Q: What does rev-vdW-DF2 give for solid Rh(hfac)3 (molecular crystal, space group P21/c, 4 formula units per primitive cell, hypothetical packing copied from the Cr analogue)?
A: The mean bond length ⟨d(Rh–O)⟩ is 1.998 angstrom, the shortest non-bonded F...C distance between molecules is 2.98 angstrom, the shortest intermolecular F···F distance is 2.74 angstrom, the shortest non-bonded F...H distance between molecules is 2.53 angstrom and the shortest non-bonded Rh...F distance between molecules is 3.97 angstrom.

Q: What does rev-vdW-DF2 give for solid Rh(C7H9O2)3 (C7H9O2 has SMILES CC(=O)C1=C([O-])CCC1) (molecular crystal, space group P21/c, Z = 4 in the primitive cell, hypothetical structure based on the Al analogue)?
A: The mean bond length ⟨d(Rh–O)⟩ is 2.012 angstrom, the shortest non-bonded C...H distance between molecules is 2.49 angstrom, the shortest non-bonded O...H distance between molecules is 2.24 angstrom and the shortest intermolecular H···H distance is 2.11 angstrom.